Simulation summary

unsupported 6-cation-layer Hf$_{0.5}$Zr$_{0.5}$O$_{2}$ (112) slab cleaved from the tetragonal P42/nmc phase, pristine surface, alternating planes of hafnium and zirconium, indexed using lattice parameters 3.6, 3.6 and 5.2 Å
functional: r2SCAN+rVV10
remark: not checked against measurements; the film left that phase as it relaxed, and what it became depends on the search
half the slab's total excess 2D stress perpendicular to the 5.06 Å lattice vector (tensile positive): -0.05 N/m